DFT results

| Formula | Symmetry | System | Theory | Result |
|---|---|---|---|---|
| Pb3Zn3S2Te4 | P4mm | - | HSEsol | calculated band gap 0.00 eV |
| cubic NbCo2Sn | - | - | PBEsol | reflectance at 589 nm 52.83 %; refractive index at 589 nm 4.480; refractive index at 193 nm 1.967; extinction coefficient at 193 nm 2.244 |
| Mn3Al2B2 | Cmmm | magnetic moments reversed on every other (100) plane | PBEsol | magnetic moment 0.00 μB/atom |
| LaY2B6 | R-3m | +3% (0001) biaxial strain, out-of-plane dimension fixed | WC | density of states within about 0.2 eV of the Fermi level 0.424 states/eV per atom |
| Sc3Rh2Pt | P4/mmm | under biaxial strain of -1% in the (001) plane | v2-sregTM | calculated band gap 0.00 eV |
| wurtzite CdS | P6_3mc | +2% (10-10) biaxial strain, out-of-plane dimension fixed | MACE-MPA-0 (machine-learned potential) | energy relative to the unstrained cell 7.188 meV/atom; mean in-plane stress, positive in tension 2.103 GPa |
| Ga3AlBSb5 | R3m | - | PBEsol | volume 26.5 Å³/atom |
| Pb2Cd2SnSe5 | Cm | fixed Pb2Cd2ZnSe5 cell | PBEsol | calculated band gap 0.35 eV |